According to PET-MAD-S 1.6 (machine-learned potential), N8Nb5Ta2V (space group P3m1) (at 6 GPa) has a volume of 12 Å³/atom.
At the PBEsol level, ordered Ta0.5Nb0.5N (space group Imm2) shows a hole mass (harmonic mean over directions) of 0.162 m_e, a shear modulus (Hill average) of 260.0 GPa, a Young's modulus (Hill average) of 625.4 GPa, a Poisson's ratio (Hill average) of 0.203 and a longitudinal speed of sound in a polycrystal of 7.700 km/s.